{"compound": "monoclinic O6SnTa2 (010) surface", "space_group": "C2/m, #12", "system": "t_film = 3.8 Å", "method": "PBEsol", "surface energy [J/m²]": 0.58}
{"compound": "cubic CaPtSi (001) surface", "space_group": "P213, #198", "system": "t_film = 12.6 Å", "method": "r2SCAN", "surface energy [J/m²]": 1.38}